Simulation summary

rev-vdW-DF2 run on BO* on Ru(0001) finished: Bader net charge Q_ads = -0.38 e, adsorption-induced work function shift Δφ for a surface area of 1.02 nm² per adsorbate = 0.27 eV, upper end of the adsorbate's harmonic vibrational spectrum = 1515 cm^-1
rev-vdW-DF2 run on CH₃N* on Mo(111) finished: Bader net charge Q_ads = -0.97 e, adsorption-induced work function shift Δφ for a surface area of 1.2 nm² per adsorbate = -0.26 eV, upper end of the adsorbate's harmonic vibrational spectrum = 2962 cm^-1
r²SCAN+rVV10 run on HCl adsorbed on α-quartz SiO2(0001) with 9.7 geminal silanols per nm², coverage 0.70 per nm², intact finished: sum of the net atomic Bader charges over the adsorbate = -0.02 e, vacuum-level change caused by the adsorbate = 0.15 eV